First-principles data

Task: estimate the r2SCAN0 result for NaVSi2O6 pyroxene.
Answer: E_f -3.03 eV/atom

Q: What does BEEF-vdW give for LuRh2 Laves phase?
A: The E_f is -0.72 eV/atom.

Q: What does SCAN give for trigonal palladium ditelluride (PdTe2) (P-3m1, No. 164)?
A: The E_f is -0.39 eV/atom.
When PdTe2 (P-3m1) is measured, the formation enthalpy is -75.75 kJ/mol, or -0.2617 eV/atom (298.15 K, solution calorimetry).

Task: estimate the r2SCAN0 result for ferrosilite (iron(II) metasilicate) (Pbca, No. 61).
Answer: E_f -2.62 eV/atom
When it is measured, the formation enthalpy is -1195 kJ/mol (ferrosilite, 298 K).